DFT results

1. Mo₃RuCN [Imm2], ε_[100] = +1%, uniaxial: vdW-DF3-opt1 (remark: doubtful: the average over energy may be far from the value at the Fermi level itself, and can even change the other way) density of states within about 0.2 eV of the Fermi level 0.690 states/eV per atom
2. TaNb₃AsP₃ [Cm]: DFT (PBEsol) density of states within about 0.2 eV of the Fermi level 0.140 states/eV per atom
3. MgSc₄Co₅ [P4/mmm], cell parameters taken from MgV₄Co₅: MS0 (remark: doubtful) density of states within about 0.2 eV of the Fermi level 0.255 states/eV per atom
4. Ta₄AuHgC₂ [P6̄m2], cell parameters taken from Hf₄AuHgC₂: r2SCAN meta-GGA density of states within about 0.2 eV of the Fermi level 0.365 states/eV per atom
5. Zr₃Se₂Te₄ [P3̄m1], (0001) plane strained biaxially by -0.75%: SOGGA density of states within about 0.2 eV of the Fermi level 0.303 states/eV per atom
6. Sc₄SbTe₄ [C2/m], ε_[001] = +2%, uniaxial: DFT (PBEsol) density of states within about 0.2 eV of the Fermi level 0.307 states/eV per atom, energy relative to the unstrained cell 2.014 meV/atom, uniaxial stress, positive in tension 1.195 GPa
7. rock salt cadmium(II) telluride [Fm3̄m], (110) plane strained biaxially by -1.5%: DFT (PBEsol) density of states within about 0.2 eV of the Fermi level 0.456 states/eV per atom, mean Fermi velocity 5.966 10⁵ m/s, energy relative to the unstrained cell 3.596 meV/atom, mean in-plane stress, positive in tension -1.336 GPa
8. Ag₅Cu₃ [P2/m]: DFT-LDA density of states within about 0.2 eV of the Fermi level 0.309 states/eV per atom
9. NbPtSSe₃ [P3m1]: DFT (PBEsol) density of states within about 0.2 eV of the Fermi level 0.443 states/eV per atom
10. Co₃Cu₃Al₂ [Amm2], (001)-plane biaxial strain: +1.5%, cell clamped out of plane: DFT (PBEsol) density of states within about 0.2 eV of the Fermi level 0.939 states/eV per atom, spin polarisation near the Fermi level -52.82 %, largest spin moment on one atom 1.023 μB, energy relative to the unstrained cell 6.023 meV/atom, mean in-plane stress, positive in tension 5.698 GPa
11. SrMnP [P4/nmm]: HSE06 hybrid DFT density of states within about 0.2 eV of the Fermi level 0.164 states/eV per atom, spin polarisation near the Fermi level -53.90 %, largest spin moment on one atom 4.262 μB
12. Sc₂W [I4/mmm], cell parameters taken from U₂W: DFT (PBEsol) density of states within about 0.2 eV of the Fermi level 1.184 states/eV per atom, mean Fermi velocity 2.637 10⁵ m/s